Compound, Symmetry, Method, Result
TaTlCl₆, #15, r2SCAN+rVV10, me* (DOS) 1.8 m_e; effective conduction band density of states (300 K) 5.8e+19 cm⁻³; energy distance from the lowest conduction band to the next 0.14 eV; effective mass of holes 6.4 m_e; valence-band density-of-states effective mass 14 m_e; effective valence band density of states (300 K) 1.3e+21 cm⁻³
AuAgBr₂F₃, #2, r2SCAN meta-GGA, electron effective mass me* at 12° from a 0.23 m_e; electron mass 5° off the [1−1−1] direction 2.7 m_e; electron mass 2° off the [01−1] direction 14 m_e